Computed values

Ga7InSe7S [P3m1], +2% strain applied along the [11-20] axis by PBE+D3(BJ) -> average transverse strain -0.474 %
GeBiSbTe4, freestanding sheet, +3% uniaxial strain along the shortest lattice vector by r²SCAN (remark: doubtful) -> ionisation energy 5.28 eV
rock-salt SiC [Fm-3m] by PET-MAD-S 1.6 (machine-learned potential) -> total energy with respect to the P3m1 structure 794.4 meV per atom
SnSi2 [I4/mmm] by rev-vdW-DF2 (remark: doubtful: it includes the strain energy of another functional's geometry) -> total energy with respect to the I-4m2 structure 224.3 meV per atom
VTiGe2 [Pmm2], sheared by +0.75% between the [001] and [010] axes by GGA-PBE -> electronic density of states near the Fermi level (within about 0.2 eV) 0.670 states/eV per atom, mean Fermi velocity ⟨v_F⟩ 3.904 10⁵ m/s, strain energy 0.259 meV per atom, shear stress component 0.722 GPa
monoclinic NaOH [P21/m], +1.6% uniaxial strain along [001] by HSE06@PBE -> calculated band gap 4.54 eV
ordered Sn0.5Ge0.5O2 [P2/c], -1% isotropic strain within the (001) plane by GGA-PBE -> conduction-band effective mass 0.18 m0
ZrGe5N8 [R-3m] by LDA -> ΔE_f -0.45 eV atom⁻¹
GeSiN2O [Cm], +3% strain applied along the [010] axis by GGA-PBE -> V/N 13.3 Å³/atom
WSeTe, sheet, +1% biaxial strain in its plane by r²SCAN+D3(BJ) (remark: doubtful) -> electron affinity 4.16 eV
AlGaAsSb [R3m], +0.8% isotropic strain within the (0001) plane by GGA-PBE -> strain energy 1.323 meV per atom, mean in-plane stress σ_∥ (positive = tensile) 0.979 GPa
Al4PAs3 [Pmm2], on the lattice of Ga4PAs3 by r²SCAN -> Hill shear modulus 47.04 GPa, Young's modulus E in the Hill approximation 118.5 GPa, VRH Poisson's ratio 0.259, polycrystalline longitudinal sound velocity 6.510 km s⁻¹, speed of sound (shear waves, polycrystal) 3.712 km s⁻¹